DFT results

GaTaO<sub>4</sub> (space group C2/m), (001) surface, thickness t = 19.1 Å; DFT-PBEsol; conduction band minimum below the vacuum level 3.38 eV